First-principles data

Formula & Symmetry & System & Theory & Remark & Result \\
\hline
B2/NiAl(110) with mixed Al/Ni termination & - & - & r²SCAN+rVV10//rev-vdW-DF2 & the same calculation in rev-vdW-DF2 missed its lab check; the surface itself rearranges & ΔE$_f$ [BH$_3$(g)/H$_2$(g) reference] -0.81 eV \\
bare Mo(110) surface & - & reaction Hf(NMe2)4 → Hf(NMe2)3* + NMe2* (Hf(NMe2)4 = tetrakis(dimethylamido)hafnium) at a full inhibitor layer of acetic acid (bound by AcOH → C2H3O* + O* + ½ H2; 3.9 per nm²), 1.54 nm² cell, gas at 10 Pa & transition-state theory on r²SCAN+rVV10 & not checked against measurements; an unconfirmed saddle; with estimated vibrations & Arrhenius activation energy E$_a$ with the adsorbed state as initial state, T = 250 °C 0.50 eV; log10 of the pre-exponential factor for the reaction from the adsorbed state in s⁻¹ at 250 °C 9.0; base-10 logarithm of the unimolecular rate constant from the adsorbed state in s⁻¹ at 250 °C 4.2; log k$_b$ (base 10, backward reaction, s⁻¹) at 250 °C -0.2; log10 of the site-normalized forward reaction rate in s⁻¹ at 250 °C, treating the reaction as irreversible -2.9 \\
gaseous ZnEt(NCO)⁺ & - & doublet, cation of: ethyl(isocyanato)zinc & ωB97X-D3(BJ) & - & ZPVE 2.045 eV \\
an isolated pair of neutral Ag and In atoms & - & lowest electronic state found, head-on collision, by centre-of-mass energy & scalar-relativistic Hartree-Fock & not checked against measurements & apsis of the collision at 1000 eV 0.714 angstrom; apsis of the collision at 3000 eV 0.516 angstrom \\
AlH(CH$_3$)$_2$ adsorbed on Al-terminated γ-TiAl(110) & - & - & rev-vdW-DF2 & this method missed its lab check & E$_{ad}$ (negative = bound) -1.58 eV; formation energy E$_f$ with respect to solid aluminum and gaseous CH$_4$ and H$_2$ 0.20 eV \\
Σ29 (730)[001] symmetric tilt grain boundary in bcc Fe & - & - & r²SCAN & not checked against measurements & bulk work of separation W$_{sep}$ for the same planes as the GB 5.00 J/m2 \\
180° wall between polar domains on the (21$\bar{3}$0) plane of wurtzite MgS & - & an IDB* with a kink every 2½ cells, whose step moves those kinks & r²SCAN+rVV10 & this method missed its lab check & wall-normal expansion 8 pm \\
electron-impact cracking of NiOI gas to NiO⁺ + I + 2e⁻ & - & - & r²SCAN-D4//ωB97X-D3(BJ) & not checked against measurements & thermochemical reaction threshold ΔE(0 K) 11.84 eV \\
Ru & P63/mmc & free-standing 1.17 nm thick (10-10) film, 10 atomic layers, both faces Ru-terminated and cut 0.78 Å above the next layer, with 8.7 N atoms/nm² adsorbed in an ordered layer on the top face & r²SCAN & magnetic here, unlike the bulk, perhaps spuriously & N height above the topmost atom of the film 0.86 angstrom; d$_{min}$(N_ads–Ru) 1.91 angstrom \\
In-doped wurtzite GaN with In on 8.33% of cation sites & - & (0001) film at -1% biaxial strain, one quasi-random Ga44In4N48 cell & r²SCAN & not checked against measurements & a lattice parameter 3.182 angstrom; c-axis lattice constant 5.254 angstrom \\
a-InGaZnO (In:Ga:Zn = 2:2:1) & - & Zn atom (bonded to 4 O at 1.91 to 2.08 Å) (the 2nd highest in coupling of 3 such), defect-free, quenched sample 1 & r²SCAN with semicore states & such values missed their lab check; a learned potential made the glass; the sign means little, as η is near 1 & C_Q (e²qQ/h) of ⁶⁷Zn -22.3 MHz \\
amorphous InGaZnO4 of low density (5.24 g/cm³) & - & Ga atom (neighbours O at 1.83, 1.84 and 1.87 Å; H at 1.65 Å; nearest metal Zn at 3.10 Å; 1.65 Å from the defect) at an O vacancy holding one H (charge +1; as H on metal; the missing O was bonded to 1 Ga and 2 Zn; nearest metals Ga at 1.9 Å, Zn at 2.1 Å, Zn at 2.2 Å, Zn at 3.0 Å and Ga at 3.0 Å) & r²SCAN & not checked against measurements; a learned potential made the glass; includes a lasting rearrangement of the glass; without the cell's charged background, about 0.2 eV higher per unit of positive charge; with the core hole its sign may differ & Ga 1s BE shift (initial state only) vs. mean Ga BE of the defect-free film 0.57 eV; initial-state Ga 1s core-level binding energy shift relative to the same atom in the defect-free structure 0.66 eV \\
MgO & - & Co atom occupying a Mg lattice site (Co$_{Mg}$), in its lowest form at each charge & r²SCAN & the supercell may bias an open shell's anisotropy; not checked against measurements & linear strain dependence of the formation energy under in-plane biaxial tension on (001), defect charge -1, Fermi level pinned at the valence band edge -46 meV/%; slope of defect formation energy vs. tensile strain, uniaxial stress along [110], charge -1, Fermi level at the valence band edge -22 meV/% \\
beta-Ga2O3 & C2/m & W on Ga's site, on the Ga site with 6 O neighbours at a mean 2.00 Å, net spin 0 μB at charge +3 and 1 μB at charge +2 & DD-r²SCAN & the host also self-traps holes; such values missed their lab check & full width at half maximum of the emission band at 0 K for hole capture at charge +2 0.55 eV \\
[Sn(NO$_3$)(H$_2$O)$_3$]⁺ dissolved in water & - & seesaw, singlet, ligand bound by 1 O; ligand, in any protonation state: nitrate & B3LYP-D4/C-PCM with 12 explicit outer waters & - & mean Sn–O_ligand bond distance 2.360 angstrom; average Sn–OH₂ bond length 2.380 angstrom; number of hydrogen bonds accepted from the solute by outer-shell water molecules 6; no. of H-bonds accepted from outer H₂O 3 \\
bare Al(111) surface & - & recoil ejection of Al from the surface, kick 25° from the outward normal at a random open azimuth to the Al atom, which has 9 Al-Al bonds to the surface and is outermost, 0.83 nm² cell at 0 K & RPBE on r²SCAN geometries & the same calculation in r2SCAN missed its lab check on differences between elements' cohesive energies & neutral Al removal energy at frozen geometry 3.64 eV \\
the gas-phase dissociative ionization e⁻ + AlCl3(thf) → AlCl3⁺ + THF + 2 e⁻ & - & thf: tetrahydrofuran & ωB97M-V//ωB97X-D3(BJ) & not checked against measurements & thermochemical reaction threshold ΔE(0 K) 12.99 eV \\
transition state of the gas-phase reaction MoO2Br2 + Si(CH3)(OSiH3)3 → MoO(OSi(OSiH3)3)(CH3)Br2 & - & singlet path; second reactant: a molecular model of a methyl; surface modeled: a low-k organosilicate & ωB97X-V & another of the model's groups binds in the highest saddle, which may lie too low & magnitude of the imaginary vibrational frequency 247 cm-1; length of the additional Mo-Si bond between the two reactants 2.74 angstrom; Mo-Si Mayer bond order (extra bond between the reactants) 0.18; length of the additional Mo-O bond between the two reactants 2.52 angstrom; Mo-O Mayer bond order (extra bond between the reactants) 0.15; Hirshfeld fragment charge (first reactant) -0.01 e \\
gas-phase reaction Al(C2H5)2(CH3O) → AlH(C2H5)2 + HCHO & - & - & ωB97M-V//PBE0-D3(BJ) & this method missed its lab check on main-group barriers; the saddle lies below the separated products & one-step enthalpy of activation, 298 K 185.3 kJ/mol \\
silicon nitride wet-etch step in which aqueous H$_3$O⁺ breaks the Si-N bond of the model cluster Si(OH)$_3$-NH$_2$ by acid hydrolysis & - & 4 further explicit waters, etchant at 1 mol/L, associative path & ωB97M-V/C-PCM//B3LYP-D4 & this method missed its lab check & free energy of the pre-reaction complex with respect to the isolated reactants at 25 °C -22.8 kJ/mol; activation free energy from the separated reactants to the first transition state (Si–O bond formation) at 25 °C -15.1 kJ/mol; free-energy difference at 25 °C (first intermediate, an adduct, minus separated reactants) -27.2 kJ/mol; G(INT2, adduct) − G(separated reactants) at 25 °C -7.9 kJ/mol; G$_{rel}$ of the 3rd TS (Si-N bond-breaking step, T = 25 °C, zero at isolated reactants) 0.6 kJ/mol; ΔG of the product complex vs. separated reactants (25 °C) -88.7 kJ/mol \\
HfSiO4 & I41/amd & vacancy of Hf next to interstitial H, charge -3, C1 symmetry & RPBE at r²SCAN's lattice & - & hydrogen–oxygen bond distance in the defect center 0.982 angstrom; d(H···O) from the defect H to the closest acceptor it faces 2.105 angstrom \\
pair of neutral Ni and Hg atoms in vacuum & - & lowest electronic state found, relative to the separate atoms & scalar-relativistic CCSD(T) & not checked against measurements & V(r = 1.4 Å) 31.11 eV; V(r = 1.5 Å) 20.08 eV; V(r = 1.6 Å) 13.04 eV; V(r = 2 Å) 1.768 eV; V(r = 2.2 Å) 0.410 eV; V(r = 2.4 Å) -0.032 eV \\
a-Si$_3$N$_4$ with 4.3 NH$_2$/nm² and 4.3 NH/nm² & - & 2,2,6,6-tetramethyl-3,5-heptanedione (enol) adsorbed, 2.33 nm² cell & transition-state theory on HSE06-D3(BJ)//r²SCAN+rVV10 & not checked against measurements; one patch of a glass that a learned potential made; the slab has a lower form & activation energy for molecular desorption from the Arrhenius equation at 250 °C 0.76 eV; log10 k$_{des}$ (k$_{des}$ in s⁻¹) for desorption of the intact molecule at 150 °C 8.9; log10 k$_{des}$ (k$_{des}$ in s⁻¹) for desorption of the intact molecule at 250 °C 10.7; log10 k$_{des}$ (k$_{des}$ in s⁻¹) for desorption of the intact molecule at 350 °C 11.8; log10 k$_{des}$ (k$_{des}$ in s⁻¹) for desorption of the intact molecule at 450 °C 12.6 \\
gas-phase reaction Sn(tBu)(NMe2)3 + HF → SnF(NMe2)3 + isobutane & - & - & transition-state theory on ωB97M(2)//PBE0-D3(BJ) & not checked against measurements; the barrier from the reactants' complex may be much higher & log10 of the reaction frequency per molecule (s⁻¹) in 100 Pa of co-reactant at 200 °C -9.6; log10 of the reaction frequency per molecule (s⁻¹) in 100 Pa of co-reactant at 300 °C -7.5; log10 of the reaction frequency per molecule (s⁻¹) in 100 Pa of co-reactant at 400 °C -6.0 \\
antipolar orthorhombic (Pbca) ZrO2 with Pb on 6.25% of the cation sites and compensating vacancies on 3.12% of the O sites & - & stress-free, one quasi-random Zr30Pb2O62 cell & r²SCAN & not checked against measurements & ΔE relative to the polar Pca2_1 phase -9.8 meV per formula unit \\
interstitial Mo inside the layer in free-standing monolayer MoSSe (Janus 2H) & - & - & rev-vdW-DF2 & the same atoms are lower as another defect; not checked against measurements & binding energy of the free neutral atom to the sheet (positive if bound) 2.36 eV \\
Pb$_3$AlZr$_5$ & P6$_3$/mcm & r2SCAN structure & HSE & - & ρ₀λ product along a (constant mean free path approximation) 39.0 ×10⁻¹⁶ Ω m²; product of bulk resistivity and electron mean free path for current along c, with constant mean free path 13.3 ×10⁻¹⁶ Ω m²; ρ×λ figure of merit (constant mean free path, from the isotropic average of the conductivity tensor) 23.7 ×10⁻¹⁶ Ω m² \\
amorphous In-Ga-Zn oxide (In:Ga:Zn = 4:2:3) & - & Zn atom (bonded to 4 O; to 5 O without the defect; 2.83 Å from the defect) at an O vacancy holding one H (charge +1; as H on metal; the missing O was bonded to 1 In, 1 Ga and 2 Zn; nearest metals Ga at 1.7 Å, Zn at 2.1 Å, In at 2.5 Å, Zn at 2.8 Å and Zn at 3.5 Å) & r²SCAN & not checked against measurements; a learned potential made the glass; without the cell's charged background, about 0.2 eV higher per unit of positive charge; with the core hole its sign may differ & Zn 1s BE shift (initial state only) vs. mean Zn BE of the defect-free film 0.10 eV; initial-state Zn 1s core-level binding energy shift relative to the same atom in the defect-free structure 0.23 eV \\
benzaldehyde adsorbed on 4H-SiC(0001), with one OH on each top Si atom & - & coverage 1.02 per nm², intact & HSE06-D3//r²SCAN+rVV10 & not checked against measurements; an idealized termination & energy of adsorption, negative when adsorption is favorable -0.60 eV \\
a-InGaZnO (In:Ga:Zn = 5:1:3) & - & In atom (neighbours O at 2.06, 2.13 and 2.17 Å; nearest metal Zn at 2.71 Å; 2.14 Å from the defect) with the most spin in its sphere at an O vacancy holding one H (charge 0; as H on metal; the missing O was bonded to 2 In, 1 Ga and 1 Zn; nearest metals Ga at 2.0 Å, In at 2.1 Å, In at 2.2 Å, Zn at 2.4 Å and In at 3.4 Å) & LAK on r²SCAN geometries & not checked against measurements; a learned potential made the glass; the isotropic part lacks core polarization; this form is never the stable one in HSE06 & ¹¹⁵In hyperfine tensor average (A$_{xx}$ + A$_{yy}$ + A$_{zz}$)/3 5605 MHz; weakest principal hyperfine coupling to the indium-115 nucleus 5492 MHz; ¹¹⁵In hyperfine coupling tensor principal component (intermediate in magnitude) 5494 MHz; A$_{max}$(¹¹⁵In) (hyperfine principal value of largest magnitude) 5830 MHz \\
an isolated pair of neutral Cu and Re atoms & - & lowest electronic state found & scalar-relativistic r²SCAN & - & highest occupied orbital eigenvalue ε$_H$ at 1.4 Å -4.52 eV; highest occupied orbital eigenvalue ε$_H$ at 1.5 Å -3.80 eV; highest occupied orbital eigenvalue ε$_H$ at 1.6 Å -3.61 eV; highest occupied orbital eigenvalue ε$_H$ at 1.8 Å -4.03 eV; highest occupied orbital eigenvalue ε$_H$ at 2 Å -4.14 eV; highest occupied orbital eigenvalue ε$_H$ at 2.2 Å -4.23 eV \\
LuAl$_2$ & Fd$\bar{3}$m & 0.2 at.% excess Lu & RPBE + transition-state theory with r²SCAN vibrations & the same calculation in r2SCAN missed its lab check on diffusion in compounds; a lower path may exist & activation energy for net-transport (not tracer) diffusion of Al at 300 °C 1.67 eV; lg D of Al at 100 °C, mass-transport diffusivity rather than tracer diffusivity, D in cm² s⁻¹ -24.9; lg D of Al at 300 °C, mass-transport diffusivity rather than tracer diffusivity, D in cm² s⁻¹ -17.0; lg D of Al at 400 °C, mass-transport diffusivity rather than tracer diffusivity, D in cm² s⁻¹ -14.8 \\